r²SCAN+rVV10 predicts that the etch step *Ga + *AsH2 + HBr(g) → *Ga-Br + AsH3(g) (HBr turning AsH2 into AsH3, with its Br going to Ga; once the site has reacted with 2 HBr) on bare In₀.₅Ga₀.₅As(110) slab (1.46 nm² cell) (remark: the alloy is an ordered stand-in; charges from the smooth valence density) has a Bader charge on the reacting As in the TS of 0.30 e, a Bader charge on the reacting In in the TS of 0.73 e, a Bader charge on the reacting Br in the TS of -0.37 e and a Bader charge on the reacting H in the TS of 0.15 e.